Computed values

- Pd₆Y₂B (Fm3̄m): r2SCAN plasma frequency 2.34 eV, rms electron group velocity at EF 1.65 ×10⁵ m/s, electrical resistivity times electron MFP 17.3 ×10⁻¹⁶ Ω m²
- Mn₉Ta₂Zr (R3̄m): r2SCAN ρ × λ (worst axis) 53.9 ×10⁻¹⁶ Ω m²
- ReHCl₆ (P1̄): r²SCAN+rVV10 ΔEf -0.79 eV atom⁻¹
- MgDyKBr₆ (P3̄1c): r²SCAN+rVV10 m*_DOS (electrons) 2.3 m_e, effective density of states for electrons at room temperature 8.6e+19 per cm³, E_CB2 − E_CB1 0.00 eV, effective mass of holes 4.4 m_e, density of states effective mass of holes 9.5 m_e, Nv at room temperature 7.4e+20 per cm³
- Ca8Pd3Au2 (Cmmm): r2SCAN CIELAB lightness L* 86, CIE a* -1, color parameter b* 6, CIELAB chroma C* 6
- Pt₄Y₂La (Immm): r2SCAN plasma frequency 3.44 eV, rms electron group velocity at EF 4.23 ×10⁵ m/s, electrical resistivity times electron MFP 19.3 ×10⁻¹⁶ Ω m², minimum plasma frequency 2.93 eV, largest intraband plasma frequency 3.80 eV, resistivity scaling figure of merit ρλ for the best axis 15.8 ×10⁻¹⁶ Ω m²
- CuLa (Pm3̄m): r2SCAN La–Cu nearest-neighbor distance 3.16 angstrom
- C₁₂H₈O₁₀P₂W₂ (P1̄): r²SCAN+rVV10 energy offset between the first and second valence bands 0.08 eV
- PuCl₃ (plutonium trichloride) (R3̄): r²SCAN+rVV10 mean Pu Bader volume 20.5 Å^3, mean Cl Bader volume 34.3 Å^3
- SnRbS₄ (P2₁/c): r²SCAN+rVV10 dNN(S–S) 2.04 angstrom, Sn–S nearest-neighbor distance 2.41 angstrom, Rb–S nearest-neighbor distance 3.28 angstrom
- aluminate sodalite Al₆Cd₄O₁₂Te: HSE06 computed direct gap Eg^dir 3.89 eV, computed electronic band gap Eg with SOC included 3.72 eV, computed minimum direct band gap with spin-orbit coupling 3.73 eV
- Co₂As (dicobalt arsenide) (P6̄2m): r2SCAN 3d orbital population per Co atom (occupied states) 7.9, Co 3d-band center vs. EF (occupied states) -2.18 eV, 4s orbital population per As atom (occupied states) 1.6, As 4s-band center vs. EF (occupied states) -12.90 eV, 4p orbital population per As atom (occupied states) 3.8, As 4p-band center vs. EF (occupied states) -5.45 eV
- Zn₂AuNi₆ (C2/m): r2SCAN D(EF) with spin-orbit interaction 0.92 per eV per atom
- TiPu₃K₄Te₈ (R3̄m): r²SCAN+rVV10 formation energy relative to the convex hull 16 meV atom⁻¹, cohesive energy 3.82 eV atom⁻¹, theoretical density 5.80 g cm⁻³
- CoFe₃La₂Si₄ (P4̄m2): r2SCAN mean atoms-in-molecules (AIM) charge on La 1.50 e, mean atoms-in-molecules (AIM) charge on Fe -0.07 e, mean atoms-in-molecules (AIM) charge on Co -0.40 e, mean atoms-in-molecules (AIM) charge on Si -0.60 e
- C₁₃H₁₂N₂O (P1̄): r²SCAN+rVV10 volume per atom 8.8 Å3/atom
- Mo₃V (Immm): r2SCAN volume per atom 15.0 Å3/atom
- IrNi₃Cr (P2₁/m): r2SCAN mean atoms-in-molecules (AIM) charge on Cr 0.79 e, mean atoms-in-molecules (AIM) charge on Ni -0.03 e, mean atoms-in-molecules (AIM) charge on Ir -0.69 e
- PdRh₂Y₄ (I4̄2d): r2SCAN magnitude of the Pd quadrupole coupling constant 179 MHz, highest zero-field quadrupole resonance frequency of the Pd nuclei 53.6 MHz
- Cu2Zn (Cmmm): r2SCAN mean atoms-in-molecules (AIM) charge on Cu -0.10 e, mean atoms-in-molecules (AIM) charge on Zn 0.19 e
- MoCu₃Cl₉ (Cc): r²SCAN+rVV10 Vzz(Mo) -4.70 ×10²¹ V/m², ηQ(Mo) 0.74, magnitude of the Mo quadrupole coupling constant 2.50 MHz, highest zero-field quadrupole resonance frequency of the Mo nuclei 0.690 MHz
- TiNi6Al6 (Immm): r2SCAN ρ × λ (worst axis) 28.2 ×10⁻¹⁶ Ω m², degree of transport spin polarisation -4 %
- GaMnMg (P2₁/m): r2SCAN ρ × λ (worst axis) 43.0 ×10⁻¹⁶ Ω m²
- C22H28N4O6 (P-1): r²SCAN+rVV10 shifted to the HSE06 gap principal refractive index at 589 nm (axis inclined 53° to c) 1.54, refractive index for 589 nm light polarised at an angle of 11° to the b-axis 1.81, 589 nm refractive index along an indicatrix axis inclined at 26° to a 1.82